amorphous InGaZnO4, Ga atom (bonded to 4 O; 3.96 Å from the defect) at an O vacancy holding two H (charge +2; as one H on metal and a hydroxyl; the missing O was bonded to 2 Ga and 1 Zn; nearest metals Ga at 2.0 Å, Zn at 2.1 Å, Ga at 2.5 Å, Ga at 3.1 Å and In at 3.4 Å) | DFT (r2SCAN) (remark: not checked against measurements; a learned potential made the glass; without the cell's charged background, about 0.2 eV higher per unit of positive charge; with the core hole its sign may differ) | initial-state Ga 1s binding-energy shift (relative to its element's mean in the defect-free film) 0.02 eV | initial-state Ga 1s binding-energy shift (relative to the same atom without the defect) 0.11 eV